Compound, Space group, Theory, Magnetic moment [μB/atom]
tetragonal EuIrSi₃, I4mm, DFT (r2SCAN), 0.0
trigonal Ca₃Cu₂P₄V₂, P3̄m1, DFT (r2SCAN), 0.0
monoclinic As₂CoCuZr₄, Pm, DFT (r2SCAN), 0.0
tetragonal As₄CrLa₂Pd₃, P4̄m2, DFT (r2SCAN), 0.4
monoclinic Gd₄O₄Te₄Ti, C2/m, DFT (r2SCAN), 0.0
orthorhombic NiPdV, Pmmn, DFT (r2SCAN), 0.0
monoclinic BCaO₅W, C2/c, r2SCAN+U, 0.0
orthorhombic O₈PuTlY₂, Cmmm, DFT (r2SCAN), 0.0